Simulation summary

## lanthanum nickel rhodium germanide (La$_2$NiRh$_4$Ge$_3$) [No. 115]
r2SCAN results
La-site V$_{zz}$: 1.56 ×10²¹ V/m²
La-site field-gradient asymmetry parameter: 0.37
magnitude of the La quadrupole coupling constant: 7.75 MHz
highest La NQR frequency: 1.64 MHz
Ni-site V$_{zz}$: 0.26 ×10²¹ V/m²
Ni-site field-gradient asymmetry parameter: 0.00